Calculated properties

1. Hf-substituted wurtzite AlN (cation-site fraction 12.5%) with compensating cation vacancies (cation-site fraction 4.17%), unstressed, disorder represented by a single Al40Hf6N48 quasirandom cell: DFT-LDA ε⊥(0) relative to c at fixed strain 8.87, εzz (static, z ∥ c) at constant strain 13.86
2. wurtzite GaN with Lu on 4.17% of the cation sites, stress-free, one quasi-random Ga46Lu2N48 cell: DFT-LDA (remark: not checked against measurements) ε⊥(0) relative to c at fixed strain 9.87, εzz (static, z ∥ c) at constant strain 10.93
3. Mg-Nb co-doped wurtzite GaN with 25% Mg and 12.5% Nb on the cation sites, unstressed, disorder represented by a single Ga30Mg12Nb6N48 quasirandom cell: DFT-LDA (remark: not checked against measurements) ε⊥(0) relative to c at fixed strain 11.17, εzz (static, z ∥ c) at constant strain 13.31
4. AlN (wurtzite), Sc content 25% of cation sites, (0001) film, +3% biaxial strain, one Al36Sc12N48 SQS: r2SCAN meta-GGA (remark: not checked against measurements) ε⊥(0) relative to c at fixed strain 9.61, εzz (static, z ∥ c) at constant strain 14.21
5. AlN (wurtzite), B content 4.17% of cation sites, unstressed, disorder represented by a single Al46B2N48 quasirandom cell: DFT-LDA ε⊥(0) relative to c at fixed strain 8.24, εzz (static, z ∥ c) at constant strain 9.67
6. w-AlN:Sc with Sc at 41.7% of cation sites, located in every other (0001) cation plane, Al28Sc20N48 supercell, cell shape and volume relaxed to zero stress: HSE06 hybrid DFT ε⊥(0) relative to c at fixed strain 9.84, εzz (static, z ∥ c) at constant strain 11.68
7. wurtzite AlN with In on 12.5% of the cation sites and Gd on 12.5% of the cation sites, stress-free, one quasi-random Al36In6Gd6N48 cell: DFT (PBEsol) ε⊥(0) relative to c at fixed strain 10.03, εzz (static, z ∥ c) at constant strain 12.15
8. wurtzite Al0.67Sc0.33N with Ti on 8.33% of the cation sites and C on 8.33% of the anion sites, unstressed, disorder represented by a single Al28Sc16Ti4C4N44 quasirandom cell: HSE06 hybrid DFT ε⊥(0) relative to c at fixed strain 10.26, εzz (static, z ∥ c) at constant strain 15.42
9. Be-Zr co-doped wurtzite GaN with 16.7% Be and 16.7% Zr on the cation sites, unstressed, disorder represented by a single Ga32Be8Zr8N48 quasirandom cell: DFT-LDA (remark: not checked against measurements) ε⊥(0) relative to c at fixed strain 11.74, εzz (static, z ∥ c) at constant strain 17.28
10. Ge-substituted wurtzite GaN (cation-site fraction 18.8%) with compensating cation vacancies (cation-site fraction 6.25%), unstressed, disorder represented by a single Ga36Ge9N48 quasirandom cell: r2SCAN meta-GGA (remark: not checked against measurements) ε⊥(0) relative to c at fixed strain 9.79, εzz (static, z ∥ c) at constant strain 10.89
11. AlN (wurtzite), B content 4.17% of cation sites, (0001) film, +3% biaxial strain, one Al46B2N48 SQS: DFT-LDA (remark: not checked against measurements) ε⊥(0) relative to c at fixed strain 8.91, εzz (static, z ∥ c) at constant strain 10.39
12. Al0.75Sc0.25N (wurtzite), La content 16.7% of cation sites, unstressed, disorder represented by a single Al28Sc12La8N48 quasirandom cell: r2SCAN meta-GGA ε⊥(0) relative to c at fixed strain 12.77, εzz (static, z ∥ c) at constant strain 16.21
13. GaN (wurtzite), In content 16.7% of cation sites, (0001) film, 0% biaxial strain, one Ga40In8N48 SQS: DFT-LDA (remark: not checked against measurements) ε⊥(0) relative to c at fixed strain 10.32, εzz (static, z ∥ c) at constant strain 11.40
14. Zn-Ti co-doped wurtzite AlN with 8.33% Zn and 8.33% Ti on the cation sites, (0001) film, -3% biaxial strain, one Al40Zn4Ti4N48 SQS: r2SCAN meta-GGA (remark: not checked against measurements) ε⊥(0) relative to c at fixed strain 8.37, εzz (static, z ∥ c) at constant strain 10.46
15. GaN (wurtzite), Y content 33.3% of cation sites, (0001) film, -2% biaxial strain, one Ga32Y16N48 SQS: DFT (PBEsol) (remark: not checked against measurements) ε⊥(0) relative to c at fixed strain 12.02, εzz (static, z ∥ c) at constant strain 14.35
16. Al0.75Sc0.25N (wurtzite), La content 16.7% of cation sites, (0001) film, +3% biaxial strain, one Al28Sc12La8N48 SQS: DFT-LDA (remark: not checked against measurements) ε⊥(0) relative to c at fixed strain 13.87, εzz (static, z ∥ c) at constant strain 18.99